Calculated properties

formula	case	method	remark	equivalent sphere diameter below which it is more stable than the wurtzite (P63mc) phase (at that phase's density) [nm]
Wulff-shaped particle of zinc blende (F-43m) ZnO	with water at a chemical potential of -1.5 eV from a free molecule's energy at 0 K, from bulk and surface energies alone	PBEsol on r2SCAN+rVV10 geometries	the same calculation in r2SCAN+rVV10 missed its lab check	4.6